First-principles data

formula	space group	theory	result
LaP2Ru	P2_1/m	DFT-r2SCAN	ħω_p (intraband, unscreened) 2.68 eV; lowest unscreened intraband plasma energy over electric-field directions 1.82 eV; lowest volume plasmon energy E_p 16.11 eV; absorptance averaged over the solar spectrum in the opaque limit 53 %; visible light transmittance of a 10 nm film 29 %; width of the photon-energy range with hyperbolic dispersion 0.00 eV
La2Pd3Ga5	Ibam	DFT-r2SCAN	ħω_p (intraband, unscreened) 2.80 eV; lowest unscreened intraband plasma energy over electric-field directions 2.39 eV; lowest volume plasmon energy E_p 13.21 eV; quasi-static Q_LSPR (−ε_1/ε_2) at 633 nm 0.22; absorptance averaged over the solar spectrum in the opaque limit 41 %; visible light transmittance of a 10 nm film 32 %
Mo6Se8Sr	R-3	DFT-r2SCAN	ħω_p (intraband, unscreened) 1.03 eV; lowest unscreened intraband plasma energy over electric-field directions 0.98 eV; lowest volume plasmon energy E_p 19.28 eV; absorptance averaged over the solar spectrum in the opaque limit 64 %; visible light transmittance of a 10 nm film 37 %; width of the photon-energy range with hyperbolic dispersion 0.00 eV
Zr3Pd4Ge4	Immm	DFT-r2SCAN	ħω_p (intraband, unscreened) 1.88 eV; lowest unscreened intraband plasma energy over electric-field directions 1.15 eV; lowest volume plasmon energy E_p 16.67 eV; absorptance averaged over the solar spectrum in the opaque limit 47 %; visible light transmittance of a 10 nm film 22 %; width of the photon-energy range with hyperbolic dispersion 0.00 eV
DyNi2P2	I4/mmm	DFT-r2SCAN	ħω_p (intraband, unscreened) 4.33 eV; lowest unscreened intraband plasma energy over electric-field directions 4.10 eV; lowest volume plasmon energy E_p 18.76 eV; absorptance averaged over the solar spectrum in the opaque limit 48 %; visible light transmittance of a 10 nm film 33 %; width of the photon-energy range with hyperbolic dispersion 0.00 eV
AgCa4Pd2Pt	R-3m	DFT-r2SCAN	ħω_p (intraband, unscreened) 4.62 eV; lowest volume plasmon energy E_p 9.99 eV; quasi-static Q_LSPR (−ε_1/ε_2) at 633 nm 1.3; absorptance averaged over the solar spectrum in the opaque limit 33 %; visible light transmittance of a 10 nm film 43 %; width of the photon-energy range with hyperbolic dispersion 0.00 eV
CuPdScSn	F-43m	DFT-r2SCAN	ħω_p (intraband, unscreened) 4.25 eV; lowest volume plasmon energy E_p 13.39 eV; quasi-static Q_LSPR (−ε_1/ε_2) at 633 nm 0.39; absorptance averaged over the solar spectrum in the opaque limit 48 %; visible light transmittance of a 10 nm film 30 %; mean ε2 over 800–2500 nm (interband only, no Drude term) 15
Ag4Cl7Rb	Immm	r²SCAN+rVV10	ħω_p (intraband, unscreened) 2.67 eV; lowest unscreened intraband plasma energy over electric-field directions 0.22 eV; lowest volume plasmon energy E_p 1.98 eV; transparency window width above the plasmon energy 2.93 eV; quasi-static Q_LSPR (−ε_1/ε_2) at 633 nm 0.01; absorptance averaged over the solar spectrum in the opaque limit 58 %
AuSiSrZn2	Imm2	DFT-r2SCAN	ħω_p (intraband, unscreened) 5.43 eV; lowest unscreened intraband plasma energy over electric-field directions 4.86 eV; lowest volume plasmon energy E_p 13.09 eV; quasi-static Q_LSPR (−ε_1/ε_2) at 633 nm 0.16; absorptance averaged over the solar spectrum in the opaque limit 41 %; visible light transmittance of a 10 nm film 25 %
GaPdSc2	Pmma	DFT-r2SCAN	ħω_p (intraband, unscreened) 3.98 eV; lowest unscreened intraband plasma energy over electric-field directions 2.34 eV; lowest volume plasmon energy E_p 12.92 eV; absorptance averaged over the solar spectrum in the opaque limit 46 %; visible light transmittance of a 10 nm film 29 %; width of the photon-energy range with hyperbolic dispersion 0.00 eV
Ni4ScTi3	R-3m	DFT-r2SCAN	ħω_p (intraband, unscreened) 2.87 eV; lowest unscreened intraband plasma energy over electric-field directions 2.29 eV; lowest volume plasmon energy E_p 14.77 eV; absorptance averaged over the solar spectrum in the opaque limit 44 %; visible light transmittance of a 10 nm film 30 %; width of the photon-energy range with hyperbolic dispersion 0.00 eV
AlCuNbNi	F-43m	DFT-r2SCAN	ħω_p (intraband, unscreened) 4.42 eV; lowest volume plasmon energy E_p 16.03 eV; absorptance averaged over the solar spectrum in the opaque limit 47 %; visible light transmittance of a 10 nm film 23 %; mean ε2 over 800–2500 nm (interband only, no Drude term) 22